- Pb4HgSe5 (space group I4/mmm): GFN1-xTB (tight binding) incompressibility 88 GPa
- CoCu (space group R-3m): MEAM (force field) incompressibility 197 GPa